Simulation summary

We ran DFT-HSE06 on a complex of a H interstitial defect and a Si vacancy in alpha-quartz silicon dioxide (space group P3221) (charge -2, spin 1/2, about C1 symmetry, nucleus: O with 2 Si at 1.60 to 1.81 Å, part of the defect, 2.49 Å from the atom with the most spin) and found that its net p spin on the atom (in its PAW sphere) is 0.024 electrons.